{"formula": "ordered MgZr₀.₅Ti₀.₅Ni₂Bi₂", "sg": "I4̄, #82", "xc": "r2SCAN0", "remark": "doubtful: it includes the strain energy of another functional's geometry", "energy of mixing ΔE_mix (reference states: MgZrNi₂Bi₂ and MgTiNi₂Bi₂, both in space group I4̄2d) [meV atom⁻¹]": 3.753}